Calculated properties

1. PrNi2Sb2 (I4/mmm), at 1.5 GPa: PBE (remark: not the ground state) calculated band gap E_g 0.00 eV
2. ReMoS4 (Pmma, No. 51), at 2 GPa: PBE+D3(BJ) a 11.83 Å, b 3.091 Å, c-axis lattice parameter 5.400 Å, density ρ 6.904 g/cm^3, ⟨d_NN⟩ 2.382 Å, average nearest-neighbor distance at the 6-coordinate Re site 2.387 Å
3. ordered In0.5Ga0.5S0.5Se0.5, two-dimensional (2D) nanosheet: PET-OMat-S (machine-learned potential) (remark: without LO-TO splitting) maximum zone-center phonon frequency (no LO-TO splitting) 288 1/cm
4. RbAsTe2 (P4/mbm, No. 127): PET-MAD-S 1.6 (machine-learned potential) C44 7.31 GPa, Poisson's ratio ν_H in the Hill approximation 0.303